r2SCAN meta-GGA gives LiSr2AgO4 (P4/mmm) (uniaxial strain ∥ [001]: -3%) an average volume per atom of 13.5 Å³/atom.